Relaxed structures from a DFT study of O3 adsorbed on Ru(0001) precovered with 1.3 cod per nm²

They can include metastable forms and reference structures, such as a clean host or a free molecule. Learned potentials proposed many of the starting structures, and made any amorphous part.

A slab (C16H24O3Ru100), relaxed in rev-vdW-DF2 with the first 50 atoms held:
143
Lattice="13.5531 0 0 -6.7765 11.7373 0 0 0 25" pbc="T T F"
Ru 0 1.565 6
Ru 2.711 1.565 6
Ru 5.421 1.565 6
Ru 8.132 1.565 6
Ru 10.842 1.565 6
Ru -1.355 3.912 6
Ru 1.355 3.912 6
Ru 4.066 3.912 6
Ru 6.777 3.912 6
Ru 9.487 3.912 6
Ru -2.711 6.26 6
Ru 0 6.26 6
Ru 2.711 6.26 6
Ru 5.421 6.26 6
Ru 8.132 6.26 6
Ru -4.066 8.607 6
Ru -1.355 8.607 6
Ru 1.355 8.607 6
Ru 4.066 8.607 6
Ru 6.776 8.607 6
Ru -5.421 10.955 6
Ru -2.711 10.955 6
Ru 0 10.955 6
Ru 2.711 10.955 6
Ru 5.421 10.955 6
Ru 1.355 0.782 8.138
Ru 4.066 0.782 8.138
Ru 6.777 0.782 8.138
Ru 9.487 0.782 8.138
Ru 12.198 0.782 8.138
Ru 0 3.13 8.138
Ru 2.711 3.13 8.138
Ru 5.421 3.13 8.138
Ru 8.132 3.13 8.138
Ru 10.843 3.13 8.138
Ru -1.355 5.477 8.138
Ru 1.355 5.477 8.138
Ru 4.066 5.477 8.138
Ru 6.777 5.477 8.138
Ru 9.487 5.477 8.138
Ru -2.711 7.825 8.138
Ru 0 7.825 8.138
Ru 2.711 7.825 8.138
Ru 5.421 7.825 8.138
Ru 8.132 7.825 8.138
Ru -4.066 10.172 8.138
Ru -1.355 10.172 8.138
Ru 1.355 10.172 8.138
Ru 4.066 10.172 8.138
Ru 6.777 10.172 8.138
Ru 1.363 3.912 10.247
Ru -0.005 1.571 10.283
Ru 2.71 1.556 10.269
Ru 5.425 1.573 10.271
Ru 8.154 1.558 10.264
Ru 10.821 1.559 10.274
Ru -1.34 3.916 10.279
Ru 4.062 3.921 10.261
Ru 6.761 3.923 10.254
Ru 9.494 3.91 10.268
Ru -2.714 6.259 10.271
Ru 0.01 6.26 10.286
Ru 2.703 6.251 10.274
Ru 5.419 6.262 10.285
Ru 8.136 6.258 10.272
Ru -4.068 8.611 10.275
Ru -1.357 8.606 10.273
Ru 1.349 8.619 10.28
Ru 4.073 8.611 10.265
Ru 6.778 8.608 10.281
Ru -5.415 10.955 10.274
Ru -2.712 10.953 10.271
Ru 0.006 10.966 10.279
Ru 2.714 10.979 10.264
Ru 5.422 10.965 10.27
Ru 1.342 0.756 12.327
Ru 4.093 0.773 12.325
Ru 6.713 0.782 12.328
Ru 12.272 0.78 12.331
Ru 0.022 3.126 12.35
Ru 2.735 3.101 12.332
Ru 5.414 3.12 12.307
Ru -1.395 5.506 12.32
Ru 6.824 5.47 12.318
Ru 9.494 5.505 12.327
Ru -2.709 7.824 12.335
Ru -0.039 7.848 12.328
Ru 2.691 7.821 12.315
Ru 5.449 7.832 12.342
Ru 8.14 7.823 12.338
Ru -4.061 10.178 12.34
Ru -1.372 10.172 12.33
Ru 4.125 10.196 12.348
Ru 6.81 10.175 12.328
Ru 10.871 3.141 12.374
Ru 8.107 3.153 12.354
Ru 4.109 5.498 12.441
Ru 1.309 10.2 12.369
Ru 1.339 5.496 12.45
Ru 9.489 0.791 12.81
H 2.488 8.203 14.131
H 2.87 2.757 14.227
H 8.284 3.302 14.189
H 10.554 3.263 14.238
H 3.953 10.033 14.178
H 1.624 10.089 14.239
C 8.685 2.2 14.323
C 1.286 4.34 14.33
C 4.136 6.67 14.328
C 3.528 11.126 14.317
C 10.133 2.191 14.399
H 0.381 3.662 14.366
H 5.041 7.342 14.389
C 2.084 11.139 14.409
C 4.489 5.298 14.582
C 0.923 5.709 14.587
H 5.574 5.169 14.719
H -0.162 5.848 14.711
C 2.928 7.403 14.845
H 12.258 0.018 14.872
H 6.741 1.593 14.938
C 2.478 3.601 14.906
C 11.239 0.072 15.301
C 7.773 1.52 15.33
C 1.71 6.693 15.435
C 3.712 4.324 15.453
C 8.121 0.047 15.578
C 10.88 1.539 15.558
H 3.301 8.12 15.609
H 2.083 2.955 15.718
H 4.417 3.52 15.726
H 1.011 7.502 15.71
H 11.804 2.107 15.75
H 0.416 11.221 15.76
H 4.489 11.225 16.241
H 7.781 2.091 16.28
H 3.46 4.824 16.404
H 2 6.227 16.391
H 10.262 1.637 16.467
H 1.961 11.657 16.482
O 3.22 9.493 17.206
O 4.19 7.535 17.682
O 3.394 8.501 18.078

A slab (C16H24O3Ru100, net moment 0.6 μB), relaxed in rev-vdW-DF2 with the first 50 atoms held:
143
Lattice="13.5531 0 0 -6.7765 11.7373 0 0 0 25" pbc="T T F"
Ru 0 1.565 6
Ru 2.711 1.565 6
Ru 5.421 1.565 6
Ru 8.132 1.565 6
Ru 10.842 1.565 6
Ru -1.355 3.912 6
Ru 1.355 3.912 6
Ru 4.066 3.912 6
Ru 6.777 3.912 6
Ru 9.487 3.912 6
Ru -2.711 6.26 6
Ru 0 6.26 6
Ru 2.711 6.26 6
Ru 5.421 6.26 6
Ru 8.132 6.26 6
Ru -4.066 8.607 6
Ru -1.355 8.607 6
Ru 1.355 8.607 6
Ru 4.066 8.607 6
Ru 6.776 8.607 6
Ru -5.421 10.955 6
Ru -2.711 10.955 6
Ru 0 10.955 6
Ru 2.711 10.955 6
Ru 5.421 10.955 6
Ru 1.355 0.782 8.138
Ru 4.066 0.782 8.138
Ru 6.777 0.782 8.138
Ru 9.487 0.782 8.138
Ru 12.198 0.782 8.138
Ru 0 3.13 8.138
Ru 2.711 3.13 8.138
Ru 5.421 3.13 8.138
Ru 8.132 3.13 8.138
Ru 10.843 3.13 8.138
Ru -1.355 5.477 8.138
Ru 1.355 5.477 8.138
Ru 4.066 5.477 8.138
Ru 6.777 5.477 8.138
Ru 9.487 5.477 8.138
Ru -2.711 7.825 8.138
Ru 0 7.825 8.138
Ru 2.711 7.825 8.138
Ru 5.421 7.825 8.138
Ru 8.132 7.825 8.138
Ru -4.066 10.172 8.138
Ru -1.355 10.172 8.138
Ru 1.355 10.172 8.138
Ru 4.066 10.172 8.138
Ru 6.777 10.172 8.138
Ru 1.363 3.912 10.247
Ru -0.005 1.571 10.283
Ru 2.71 1.556 10.27
Ru 5.426 1.572 10.271
Ru 8.154 1.559 10.265
Ru 10.821 1.56 10.273
Ru -1.339 3.916 10.279
Ru 4.062 3.921 10.262
Ru 6.761 3.922 10.254
Ru 9.494 3.91 10.268
Ru -2.714 6.259 10.27
Ru 0.01 6.261 10.285
Ru 2.703 6.25 10.274
Ru 5.42 6.263 10.284
Ru 8.136 6.258 10.272
Ru -4.068 8.611 10.275
Ru -1.357 8.606 10.273
Ru 1.349 8.619 10.28
Ru 4.073 8.61 10.264
Ru 6.778 8.608 10.281
Ru -5.415 10.955 10.274
Ru -2.711 10.953 10.271
Ru 0.007 10.966 10.279
Ru 2.714 10.979 10.264
Ru 5.422 10.965 10.27
Ru 1.343 0.756 12.327
Ru 4.094 0.773 12.326
Ru 6.713 0.782 12.328
Ru 12.272 0.779 12.332
Ru 0.023 3.126 12.35
Ru 2.735 3.101 12.333
Ru 5.415 3.119 12.307
Ru -1.394 5.506 12.319
Ru 6.824 5.47 12.318
Ru 9.494 5.505 12.327
Ru -2.709 7.823 12.335
Ru -0.039 7.848 12.328
Ru 2.69 7.821 12.316
Ru 5.449 7.833 12.343
Ru 8.14 7.822 12.338
Ru -4.06 10.178 12.34
Ru -1.372 10.172 12.33
Ru 4.125 10.196 12.347
Ru 6.811 10.174 12.328
Ru 10.872 3.142 12.374
Ru 8.107 3.152 12.354
Ru 1.339 5.495 12.449
Ru 4.11 5.495 12.436
Ru 1.31 10.201 12.369
Ru 9.488 0.792 12.81
H 2.474 8.217 14.118
H 2.879 2.77 14.232
H 8.286 3.303 14.19
H 10.557 3.27 14.235
H 3.96 10.035 14.179
H 1.631 10.096 14.242
C 8.691 2.202 14.325
C 1.288 4.345 14.333
C 4.13 6.686 14.319
C 3.536 11.129 14.315
C 10.138 2.196 14.396
H 0.387 3.663 14.369
H 5.034 7.361 14.382
C 2.092 11.144 14.414
C 4.487 5.316 14.579
C 0.92 5.713 14.586
H 5.573 5.194 14.719
H -0.165 5.848 14.711
H 12.269 0.032 14.847
C 2.919 7.415 14.831
C 2.483 3.612 14.91
H 6.751 1.6 14.956
C 11.254 0.08 15.289
C 7.785 1.524 15.34
C 1.705 6.705 15.426
C 3.714 4.343 15.454
C 8.133 0.051 15.585
C 10.891 1.544 15.552
H 3.291 8.14 15.59
H 11.813 2.114 15.744
H 2.092 2.967 15.723
H 4.423 3.543 15.731
H 1.004 7.513 15.699
H 0.428 11.225 15.769
H 4.521 11.231 16.226
H 7.803 2.095 16.289
H 3.461 4.848 16.402
H 2 6.247 16.385
H 10.274 1.637 16.462
H 1.976 11.657 16.487
O 3.331 9.47 17.145
O 4.207 7.462 17.635
O 3.488 8.486 18.042
